Computed values

low-density amorphous InGaZnO4 (5.24 g/cm³), O atom (of a hydroxyl; neighbours Zn at 2.15 Å (which has 5 O), In at 2.21 Å (6 O), In at 2.31 Å (5 O); H at 0.967 Å; 0.97 Å from the defect) at interstitial H (charge -1; as a hydroxyl; nearest metals Zn at 2.6 Å, In at 2.7 Å, In at 2.7 Å, Ga at 3.0 Å and Ga at 3.3 Å)
functional: DFT-r2SCAN
remark: not checked against measurements; a learned potential made the glass; metals trap two of the electrons, and in HSE06 such forms are almost never as stable as charge +1; includes a lasting rearrangement of the glass; without the cell's charged background, about 0.2 eV higher per unit of positive charge; with the core hole its sign may differ
O 1s BE shift (initial state only) vs. mean O BE of the defect-free film: 0.78 eV
initial-state oxygen 1s core-electron binding energy minus that of the same atom without the defect: 1.52 eV